DFT results

Compound, Case, Method, Remark, Lattice thermal conductivity at 300 K for a defect concentration of 1 × 10²¹ cm⁻³ [W m⁻¹ K⁻¹]
4H-silicon carbide, "platinum substituting for silicon, 4H structure, defect on Si_h with net charge -1 and 3 unpaired electrons, carrier scattering not included, mean over crystal directions", r²SCAN + T-matrix and Boltzmann transport, "this method missed its lab check on dopants that give free carriers; the defect's scattering is probably a little low; leaves out scattering by the defect's spin or reorientation; rough, as it's largely extrapolated to long waves", 36.0